Calculated properties

At the vdW-DF level, CoPtNi2 [R-3m] shows an average volume per atom of 13.0 Å³/atom.

At the DFT (PBEsol) level, TiSiC2 [R3m] shows an average volume per atom of 11.6 Å³/atom.

At the RPBE level, MgPb3 [P-6m2] shows a Debye temperature Θ_D from the average sound velocity of 95.64 K.

According to GFN1-xTB (tight binding), zinc blende Si0.5Ge0.5 has an average volume per atom of 23.1 Å³/atom.

At the PBE0@PBE level, TaNbO5 [P2/m] shows a calculated minimum direct band gap of 4.528 eV.

At the DFT (PBE) level, ZrCuInBi [P4/nmm] (-2% (001) biaxial strain) shows an average volume per atom of 20.9 Å³/atom.

At the HSEsol level, Ga2AlP2Sb [Imm2] shows a calculated minimum direct band gap of 1.391 eV.

According to DFT (r2SCAN), nickel (Ni) [Fm-3m] has a net magnetization of 0.70 μB/atom. Experiment gives it a saturation moment per atom of 0.6 μB (bulk value).